DFT results

At the PBEsol + Landauer transport level, Ti solutes at the symmetric Σ3 (111)[1-10] tilt boundary in bcc Mo (on Mo sites, solute coverage 1.45 atoms/nm²) (remark: the same calculation in r2SCAN missed its lab check on pure metals' clean boundaries; the solute hardly binds there; the solute's site lies off the boundary plane; may not be converged) shows a change in specific resistance relative to the clean grain boundary of -0.013 fΩ m², a RA of 0.760 fΩ m², an electron reflection coefficient R (mean) of 48.8 % and a specific Landauer conductance (per unit area) of 0.6417 ×10¹⁵ S/m².
According to PBEsol + Landauer transport, the hcp Ru (10-11)[1-210] symmetrical tilt grain boundary containing Zn (on Ru sites, solute coverage 1.52 atoms/nm²) (remark: the same calculation in r2SCAN missed its lab check on pure metals' clean boundaries; may not be converged) has a change in specific resistance relative to the clean grain boundary of 0.179 fΩ m², a RA of 0.462 fΩ m², an electron reflection coefficient R (mean) of 42.8 % and a specific Landauer conductance (per unit area) of 0.9255 ×10¹⁵ S/m².
At the LAK + Landauer transport level, Ni solute at the fcc Cu Σ3 (112)[1-10] STGB (on Cu sites, solute coverage 3.19 atoms/nm²) (remark: the same calculation in r2SCAN missed its lab check on pure metals' clean boundaries; the solute hardly binds there; the solute's site lies off the boundary plane; may not be converged) shows a change in specific resistance relative to the clean grain boundary of 0.035 fΩ m², a RA of 0.145 fΩ m², an electron reflection coefficient R (mean) of 14.0 % and a specific Landauer conductance (per unit area) of 0.9681 ×10¹⁵ S/m².